SnIn2Ni9 (space group P4/mmm), Pd dopant on a Ni site (site 1 of 4), substituted fraction x = 1/36 | PBEsol | spin polarisation near the Fermi level -20.01 %
(100)-oriented Mn2ErSi2 surface (space group I4/mmm), t_film = 3.8 Å | r2SCAN | spin polarisation near the Fermi level -28.90 % | largest spin moment on one atom 3.274 μB
Ni13Au3 (space group Amm2), Pt substituting for Au (next to 2 Au and 10 Ni), 1 in 6 | PBEsol (remark: doubtful: the average over energy may be far from the value at the Fermi level itself, and can even change the other way) | spin polarisation near the Fermi level -62.88 %
(010)-oriented AlCu2Co surface (space group C2/m), t_film = 4.0 Å | r2SCAN+rVV10 | spin polarisation near the Fermi level -2.96 % | largest spin moment on one atom 1.767 μB
(10-10)-oriented AlPdGd surface (space group P-62m), t_film = 6.2 Å | r2SCAN | spin polarisation near the Fermi level 10.06 % | largest spin moment on one atom 6.900 μB
(110)-oriented TaCrC2 surface (space group P4/mmm), t_film = 4.3 Å | v2-sregTM (remark: doubtful) | spin polarisation near the Fermi level 30.81 % | largest spin moment on one atom 1.666 μB
Zr5Fe4Co (space group P4/mmm), (110) surface, 8.8 Å film | PBEsol (remark: doubtful) | spin polarisation near the Fermi level -31.01 %
ordered LaFeGe0.5Si0.5 (space group P4mm), neutral Fe on the Ge site, 24 atoms/cell | r2SCAN+rVV10 | spin polarisation near the Fermi level -44.74 % | largest spin moment on one atom 2.817 μB